At the r2SCAN level, a dilute solid solution of aluminum in NbAs (niobium monoarsenide) (I4_1md, tetragonal) (remark: it replaces As) shows an E_sol at the solubility limit of 1.87 eV and a volume change of 2.2 Å³ per solute atom.

According to r2SCAN, a dilute solid solution of silicon in fct CoPt (remark: it replaces Co) has an E_sol at the solubility limit of 0.73 eV and a volume change of 3.2 Å³ per solute atom.

At the r2SCAN level, a dilute solid solution of copper in Fe-Pd compound FePd2 (I4/mmm, tetragonal) (remark: it replaces Fe) shows an E_sol at the solubility limit of 0.07 eV and a volume change of -0.1 Å³ per solute atom.

At the r2SCAN level, a dilute solid solution of aluminum in theta-tantalum mononitride (P-6m2, hexagonal) (remark: it replaces Ta) shows an E_sol at the solubility limit of 3.43 eV and a volume change of -2.1 Å³ per solute atom.